Calculated properties

monoclinic HfO2 (P21/c), C on O's site next to a vacancy of O, charge -2, on the O site with 4 Hf at 2.14 to 2.25 Å
functional: DFT (r2SCAN)
net Bader charge of one oxygen atom located 2.9 Å from the center of the defect, for the higher-valued of 2 kinds of site there: -1.29 e
average Bader charge of 2 O atoms 3.0 Å from the defect center: -1.36 e
O Bader charge (one atom, 3.1 Å from the defect center): -1.35 e
partial charge q from Bader analysis of one Hf atom 3.2 Å away from the defect center, the lower in signed value of 2 types there: 2.41 e
net Bader charge of one hafnium atom located 3.2 Å from the center of the defect, for the higher-valued of 2 kinds of site there: 2.52 e
O Bader charge (one atom, 3.3 Å from the defect center): -1.31 e

α-cristobalite SiO2(101) with 4.9 single silanols per nm², surface O atom (bonded to H and Si, and to In of the adsorbate; 0.1 Å above the adsorbate-free surface's top heavy atom) beside the adsorbed product of the step In-O-H* + Hf(NMe2)4 → In-O-Hf(NMe2)3* + HNMe2 (earlier: InMe3 binds at O-H and loses Me as CH4, then H2O replaces the grafted group's Me with OH, releasing CH4 (twice)), coverage 0.61 per nm²
functional: r2SCAN on r2SCAN+rVV10 geometries
remark: the product may have lower forms
Bader charge on O in the ground state: -1.48 e
atoms-in-molecules (AIM) charge on O with the core vacancy present and its charge counted: -0.90 e